ωB97M-V//ωB97X-D3(BJ) run on gaseous MoCl3Br2, name: dibromotrichloromolybdenum finished: Mo 4d contribution to the orbital occupied by the extra electron at the optimized anion geometry = 62 %, Br 4p contribution to the orbital occupied by the extra electron at the optimized anion geometry = 24 %, Cl 3p contribution to the orbital occupied by the extra electron at the optimized anion geometry = 12 %, √⟨r²⟩ of the excess-electron orbital at the anion's equilibrium structure = 1.8 Å